Simulation summary

Task: estimate the rVV10 result for a neutral selenium-on-tellurium antisite (site 1 of 2) in ordered In0.25Ga0.75Te0.25Se0.75 (P1, no. 1) (32-atom host supercell, chemical potentials taken from the elemental phases).
Answer: defect formation energy -0.43 eV

Q: What does MS-PBEl give for a neutral copper-site vacancy (site 3 of 5) in SrMgCu10 (Pmmm, no. 47) (24-atom host supercell, chemical potentials taken from the elemental phases) (remark: doubtful: it includes the strain energy of another functional's geometry)?
A: The defect formation energy is 0.93 eV.

Q: What does r2SCAN+rVV10 give for a neutral zinc-site vacancy (site 5 of 5) in BeCd2Zn5Te8 (R3m, no. 160) (48-atom host supercell, chemical potentials taken from the elemental phases)?
A: The defect formation energy is 2.53 eV.

Q: What does hybrid DFT (HSE06) give for a neutral Cd-on-Hg antisite (next to 4 Te) in CdHgSeTe (P3m1) (48-atom cell, from the pure elements) (remark: doubtful: it includes the strain energy of another functional's geometry)?
A: The defect formation energy is -0.67 eV.

Q: What does hybrid DFT (HSE06) give for a neutral As vacancy in SrPd2SiAs (I4mm) (25-atom cell, from the pure elements) (remark: doubtful: it includes the strain energy of another functional's geometry)?
A: The defect formation energy is 2.04 eV.

Task: estimate the DFT (r2SCAN) result for a neutral radium-site vacancy in RaHN (I4mm, no. 107) (24-atom host supercell, chemical potentials taken from the elemental phases).
Answer: defect formation energy 4.02 eV

Task: estimate the r2SCAN+D3(BJ) result for a neutral copper-site vacancy in TiRhCuAl (F-43m, no. 216) (32-atom host supercell, chemical potentials taken from the elemental phases).
Answer: defect formation energy 0.78 eV

Q: What does hybrid DFT (HSE06) give for a neutral tin-on-germanium antisite (site 3 of 3) in ordered Sn0.25Ge0.75 (R-3m, no. 166) (32-atom cell, Ge-rich growth conditions) (remark: doubtful: it includes the strain energy of another functional's geometry)?
A: The defect formation energy is 0.22 eV.